First-principles data

the fourth transition state in the aqueous cleavage of the Si-N bond of Si(NH2)3-N(SiH3)2 (a cluster model of silicon nitride) by HF2⁻ with NH4⁺ (3 further explicit waters, etchant at 1 mol/L, its parts already together, associative path; at this point: Si-N breaks and H transfer) was studied in ωB97M-V/SMD//B3LYP-D4, where its WBI of the Si–N bond to the leaving group equals 0.09, its central Si atomic charge (IAO) equals 1.89 e and its IAO charge q(N) of the leaving atom equals -1.40 e.